DFT results

We ran GFN1-xTB (tight binding) on Mo3PtS7Te in Pm, #6 (uniaxially strained by +2.4% along [100]) (remark: doubtful: it relaxed to a cell whose proportions differ from the given one's by over 8%) and found that its energy relative to the unstrained cell is 3.325 meV/atom and its uniaxial stress, positive in tension is 2.276 GPa.
When Sr2SnO4 in P42/ncm (+3.6% biaxial strain in the (001) plane) is calculated with PET-OMAD-S (machine-learned potential), the energy relative to the unstrained cell is 17.99 meV/atom and the mean in-plane stress, positive in tension is 5.185 GPa.
We ran GFN1-xTB (tight binding) on CuAu-ordered GaP0.5As0.5 (+2% biaxial (001) strain at constant perpendicular cell length) and found that its energy relative to the unstrained cell is 7.790 meV/atom and its mean in-plane stress, positive in tension is 2.574 GPa.
We ran r2SCAN+D3(BJ) on Sn2PtS3Se3 in P3m1, #156 (-0.8% (0001) biaxial strain) and found that its energy relative to the unstrained cell is 1.588 meV/atom and its mean in-plane stress, positive in tension is -1.352 GPa.
We ran PET-OMAD-S (machine-learned potential) on Hf3Ti3CoSeS in P-6, #174 (+1.6% biaxial (0001) strain at constant perpendicular cell length) and found that its energy relative to the unstrained cell is 7.284 meV/atom and its mean in-plane stress, positive in tension is 4.472 GPa.
We ran PET-MAD-S 1.6 (machine-learned potential) on Y3Sc3RhPbSi in P-6, #174 (-2.4% (0001) biaxial strain) and found that its energy relative to the unstrained cell is 8.473 meV/atom and its mean in-plane stress, positive in tension is -2.375 GPa.
We ran optB88-vdW on SrAg4Zn in P-6m2 (+1% biaxial strain in the (0001) plane) and found that its energy relative to the unstrained cell is 1.112 meV/atom and its mean in-plane stress, positive in tension is 0.870 GPa.
When In3Ga2BSb6 in P3m1, #156 (+1% (11-20) biaxial strain) is calculated with PET-OMat-S (machine-learned potential), the energy relative to the unstrained cell is 1.523 meV/atom and the mean in-plane stress, positive in tension is 0.783 GPa.
When Ba2AgSbO6 in I4/m (-2.4% uniaxial strain along [001]) is calculated with DFT-PBEsol, the energy relative to the unstrained cell is 1.990 meV/atom and the uniaxial stress, positive in tension is -1.832 GPa.
We ran PET-OMat-S (machine-learned potential) on Cr3Si-type Nb3Sb (uniaxially strained by +2% along [001]) and found that its energy relative to the unstrained cell is 3.397 meV/atom and its uniaxial stress, positive in tension is 2.949 GPa.
We ran DFT (r2SCAN) on Li2Ti7Nb6O30 in P3, #143 (uniaxially strained by -4.5% along [1-100]) and found that its energy relative to the unstrained cell is 12.28 meV/atom and its uniaxial stress, positive in tension is -7.541 GPa.
We ran PET-OMat-S (machine-learned potential) on NiB4 in R-3m, #166 (+1.6% biaxial (0001) strain at constant perpendicular cell length) and found that its energy relative to the unstrained cell is 5.781 meV/atom and its mean in-plane stress, positive in tension is 7.746 GPa.
We ran DFT-PBEsol on GaIn4As2Sb3 in I-4m2 (+2% uniaxial strain along [100]) and found that its energy relative to the unstrained cell is 2.235 meV/atom and its uniaxial stress, positive in tension is 1.192 GPa.
We ran DFT-PBEsol on calcium silicofluoride (CaSiF6) in R-3, #148 (uniaxially strained by -2% along [0001]) (remark: doubtful: the pseudopotential, basis or grid may have caused an error) and found that its energy relative to the unstrained cell is 0.442 meV/atom.
We ran rev-vdW-DF2 on ordered GeSe0.5Te0.5 in P2_1/m, #11 (under +2.25% shear between [100] and [010]) and found that its energy relative to the unstrained cell is 2.134 meV/atom and its shear stress is 1.187 GPa.
We ran DFT-PBEsol on palmierite-type strontium orthovanadate (uniaxially strained by -0.75% along [1-100]) and found that its energy relative to the unstrained cell is 0.248 meV/atom and its uniaxial stress, positive in tension is -0.691 GPa.
When W5MoN6 in P3m1 (-2% biaxial strain in the (0001) plane) is calculated with MACE-MPA-0 (machine-learned potential), the energy relative to the unstrained cell is 12.91 meV/atom and the mean in-plane stress, positive in tension is -9.627 GPa.
When K2SiAsP in Ima2, #46 (uniaxially strained by -0.8% along [001]) is calculated with DFT (r2SCAN), the energy relative to the unstrained cell is 0.207 meV/atom and the uniaxial stress, positive in tension is -0.273 GPa.
We ran HISS+SOC on Ti3Te4 in R-3, #148 (-1% (0001) biaxial strain) and found that its energy relative to the unstrained cell is 0.816 meV/atom and its mean in-plane stress, positive in tension is -0.476 GPa.
We ran DFT (r2SCAN) on cadmium diarsenide (CdAs2) in I4_122, #98 (-0.8% (100) biaxial strain) and found that its energy relative to the unstrained cell is 0.637 meV/atom and its mean in-plane stress, positive in tension is -0.465 GPa.
We ran rigid-ion Morse (force field) on LiCrO2 in C2/m (+0.75% biaxial strain in the (001) plane) (remark: doubtful: it relaxed to a cell whose proportions differ from the given one's by over 8%) and found that its energy relative to the unstrained cell is 1.238 meV/atom and its mean in-plane stress, positive in tension is 2.977 GPa.
We ran hybrid DFT (HSE06) on Ag2CuAl4 in R3m, #160 (-3% biaxial (0001) strain at constant perpendicular cell length) and found that its energy relative to the unstrained cell is 20.89 meV/atom and its mean in-plane stress, positive in tension is -7.571 GPa.
When CSi5 in R32, #155 (-0.5% (0001) biaxial strain) is calculated with SevenNet-0 (machine-learned potential), the energy relative to the unstrained cell is 0.453 meV/atom and the mean in-plane stress, positive in tension is -0.885 GPa.
We ran r2SCAN+D3(BJ) on Sb2Se2Te in R-3m, #166 ([11-20] axis strained by +2%, remaining dimensions unchanged) and found that its energy relative to the unstrained cell is 2.908 meV/atom and its uniaxial stress, positive in tension is 1.590 GPa.
We ran Stillinger-Weber (force field) on HgZn4S2Te3 in Cm, #8 (-1.5% (001) biaxial strain) and found that its energy relative to the unstrained cell is 4.050 meV/atom and its mean in-plane stress, positive in tension is -1.724 GPa.
We ran DFT-PBEsol on HfTaV2C4 in C2/m, #12 (uniaxially strained by +4.5% along [100]) and found that its energy relative to the unstrained cell is 29.16 meV/atom and its uniaxial stress, positive in tension is 20.70 GPa.
When Pd7In in I4/mmm, #139 (uniaxially strained by -1.5% along [001]) is calculated with MACE-MPA-0 (machine-learned potential), the energy relative to the unstrained cell is 0.614 meV/atom and the uniaxial stress, positive in tension is -0.787 GPa.
When Bi5SbS4Te5 in P3m1, #156 (+1% (0001) biaxial strain) is calculated with r2SCAN+D3(BJ), the energy relative to the unstrained cell is 1.517 meV/atom and the mean in-plane stress, positive in tension is 0.810 GPa.
We ran hybrid DFT (HSE06) on rock salt indium monophosphide in Fm-3m, #225 (uniaxially strained by +2.4% along [110]) (remark: doubtful) and found that its energy relative to the unstrained cell is 2.780 meV/atom.
When Cu2HgSnSe2S2 in Fmm2 (+0.8% biaxial strain in the (001) plane) is calculated with DFT (r2SCAN), the energy relative to the unstrained cell is 0.525 meV/atom and the mean in-plane stress, positive in tension is 0.529 GPa.
We ran EAM (force field) on PtCo3Ni in R3m, #160 (uniaxially strained by -0.75% along [010]) and found that its energy relative to the unstrained cell is 0.326 meV/atom and its uniaxial stress, positive in tension is -1.197 GPa.
We ran r2SCAN+D3(BJ) on C6H2Ga2Cl2O4 in P-1, #2 (uniaxially strained by -0.8% along [100]) and found that its energy relative to the unstrained cell is 0.004 meV/atom and its uniaxial stress, positive in tension is -0.020 GPa.